We ran r²SCAN+rVV10 on TiRh2Al3 (P4/mmm) and found that its DOS within ~0.2 eV of EF is 0.380 states/eV per atom.
We ran HSE on Mo3CuAl2 (P2/m) and found that its DOS within ~0.2 eV of EF is 0.423 states/eV per atom.
We ran r²SCAN on BaRh2GaAs (I4mm) and found that its DOS within ~0.2 eV of EF is 0.265 states/eV per atom.
When perovskite Ti3AlC is calculated with GGA-PBEsol, the DOS within ~0.2 eV of EF is 0.577 states/eV per atom.
When InB3N3As (P3m1) is calculated with HSE (remark: doubtful: it relaxed to a cell whose proportions differ from the given one's by over 8%), the DOS within ~0.2 eV of EF is 0.080 states/eV per atom.
We ran r²SCAN+rVV10 on TaVMn (Imma) and found that its DOS within ~0.2 eV of EF is 0.820 states/eV per atom.
We ran WC on Zn3Sc2Os (P4/mmm) (lattice fixed to that of Mg3Sc2Os) and found that its DOS within ~0.2 eV of EF is 0.419 states/eV per atom.
We ran OFR2 on Ti2Nb3 (R-3m) and found that its DOS within ~0.2 eV of EF is 1.519 states/eV per atom.
When BaIrTe (P-6m2) is calculated with LDA (VWN), the DOS within ~0.2 eV of EF is 0.886 states/eV per atom, the directionally averaged bare plasma frequency is 3.846 eV, the Drude ħω_p (ab-plane component) is 4.625 eV, the c-axis unscreened plasma energy is 1.271 eV, the directionally averaged resistivity–mean free path product is 16.82 10⁻¹⁶ Ω m² and the ρλ figure of merit for basal-plane transport is 12.24 10⁻¹⁶ Ω m².
We ran DFT-LDA on Hf2MoCu (Fm-3m) (on the lattice of Hf2MoPd) and found that its DOS within ~0.2 eV of EF is 0.722 states/eV per atom and its ⟨vF⟩ is 4.020 10⁵ m/s.
When Mn (R-3m) (under 15 GPa pressure) is calculated with SCAN, the DOS within ~0.2 eV of EF is 1.192 states/eV per atom and the ⟨vF⟩ is 3.106 10⁵ m/s.
Measurements on V2O3 (R-3c) find an ordered moment of 1.2 μB (for V). We ran PBEsol+SOC on corundum-type V2O3 and found that its DOS within ~0.2 eV of EF is 0.674 states/eV per atom, its highest spin moment of any atom is 1.147 Bohr magnetons and its magnitude of the largest atomic orbital magnetic moment is 0.019 Bohr magnetons.